(0001)-oriented CaMg5Zn3P6 surface (P31m)
functional: r2SCAN
surface energy: 0.7 J/m^2

Au2O3Se3S (P-1)
functional: r2SCAN+rVV10
crystal density: 6.77 g/cm^3
ΔE vs. competing phases: 110 meV/atom
atomization energy per atom: 3.49 eV/atom

double perovskite Rb2KScF6 (Fm-3m)
functional: r2SCAN
ΔEf: -3.6 eV/atom

Be5SiB2C (I-4m2)
functional: r2SCAN
ΔEf: -0.1 eV/atom

NbFe2AlC2 (P63/mmc)
functional: PBEsol
ΔEf: -0.3 eV/atom

(0001)-oriented ZrMn2Ir3 surface (P-3m1)
functional: r2SCAN
surface energy: 2.1 J/m^2

YbMg11Ni4O16 (I4/mmm)
functional: r2SCAN
V/N: 10 Å³/atom

SrSnAs (P4/nmm)
functional: r2SCAN
V/N: 30 Å³/atom

(001)-oriented ScAsS surface (Pnma)
functional: r2SCAN
work function Φ: 4.9 eV

Cu2RhIrRe2S8 (P-1)
functional: HSE06
computed bandgap: 1.4 eV

BaFeAs2 (Imm2)
functional: r2SCAN
shear modulus: 33 GPa
Young's modulus: 83 GPa

CuFe5N4 (P-4m2)
functional: r2SCAN
ΔEf: 0.0 eV/atom

LiScBeP2 (P3m1)
functional: HSE06
computed Eg (direct): 1.68 eV

CoIr2Te4 (Fd-3m)
functional: HSE06
computed bandgap: 1.0 eV

Ba2(AsO4)F (P21/c)
functional: r2SCAN
ΔEf: -2.8 eV/atom

(01-12)-oriented ordered K0.5Li1.5S surface (P-3m1)
functional: r2SCAN
surface energy: 0.5 J/m^2

manganese(II) molybdate (P21)
functional: r2SCAN+U
largest atom-resolved magnetic moment: 3.38 μB
saturation magnetization: 0.89 T

Ba2Fe6O11 (P-6)
functional: r2SCAN+U
total magnetic moment per atom: 0.0 Bohr magnetons per atom

Li11FeCr2Ti4O18 (C2/m)
functional: r2SCAN+U
crystal density: 3.72 g/cm^3
ΔE vs. competing phases: 19 meV/atom

calcium carbonate (P21/c)
functional: r2SCAN
ΔEf: -2.2 eV/atom
measured: CaCO3 (calcite, R-3c): formation enthalpy -1206.9 kJ/mol, or -2.5018 eV/atom (298 K)

rubidium polyphosphate (C2/c)
functional: r2SCAN
computed Eg (direct): 5.71 eV

YbYI5 (Cmcm)
functional: r2SCAN+rVV10
remark: the magnetic order is undecided
total magnetic moment per atom: 0.0 Bohr magnetons per atom

Rh2WO6 (P321)
functional: r2SCANh
computed bandgap: 2.2 eV

Tc2ZnSi3 (Amm2)
functional: HSE06
bulk modulus K at the HSE06 level: 226 GPa
shear modulus calculated with the HSE06 hybrid functional: 176 GPa
modulus of elasticity (HSE06): 418 GPa

ordered In0.5Al0.5As (Pna21)
functional: r2SCAN
bulk modulus K: 66 GPa

SnMo2O6 (P21)
functional: r2SCAN
crystal density: 6.54 g/cm^3
ΔE vs. competing phases: 70 meV/atom
atomization energy per atom: 5.47 eV/atom

Rb12GaGe4TaS18 (Cm)
functional: r2SCAN+rVV10
bulk modulus K: 20 GPa

Ag3AlGe2 (Pmma)
functional: r2SCAN
ΔEf: 0.0 eV/atom

AuGeN (C2/m)
functional: r2SCAN
crystal density: 10.35 g/cm^3
ΔE vs. competing phases: 58 meV/atom
atomization energy per atom: 4.07 eV/atom
density of states at the Fermi energy: 0.13 per eV per atom

(110)-oriented TaFe2C surface (I4/mmm)
functional: r2SCAN
surface energy: 2.3 J/m^2

(112)-oriented Mn2Ti7Nb2N9 surface (I4/mmm)
functional: r2SCAN
surface energy: 1.5 J/m^2

YIrW3O12 (R-3), start: HSE06
functional: derived from G₀W₀@HSE06
G0W0 correction to the HSE06 band gap: 1.04 eV